First-principles data

PBE predicts that zinc-blende GaN (110) (thickness t = 6.4 Å) has a VBM depth below vacuum of 5.77 eV. Experimentally, GaN (P63mc) has an ionisation energy of 7.5 eV (p-type; sum of electron affinity and band gap).